DFT results

| crystal | space group | functional | result | experiment |
|---|---|---|---|---|
| NiPu | Cmcm | r2SCAN | ρ_calc 12.8 g/cm3 | density = 12.9 g/cm³ (TlI type, X-ray) |
| In4Pt2RhBa | R-3m | r2SCAN | per-atom electron population of the occupied Ba(5p) states 5.9; occupied Ba 5p band centre relative to E_F -13.89 eV; per-atom electron population of the occupied Rh(4d) states 8.5; occupied Rh 4d band centre relative to E_F -2.12 eV; per-atom electron population of the occupied Pt(5d) states 9.1; occupied Pt 5d band centre relative to E_F -3.23 eV | - |
| Ga4In3AgBa2 | P-4m2 | r2SCAN | formation energy -0.45 eV atom⁻¹ | - |
| TlCeTe2 | R-3m | r2SCAN+rVV10 | per-atom electron population of the occupied Te(5s) states 1.7; normalized first moment of the occupied Te 5s projected density of states about the VBM -10.63 eV; per-atom electron population of the occupied Te(5p) states 4.5; normalized first moment of the occupied Te 5p projected density of states about the VBM -2.14 eV | - |